DFT results

BaPd2As [I41/amd] by r2SCAN+rVV10 → wavelength of the reflectance dip 500 nm, dip reflectance 34 %
Y₈PSe₃S₄ [R-3m, rhombohedral] by DFT (r2SCAN) → wavelength of the reflectance dip 420 nm, dip reflectance 10 %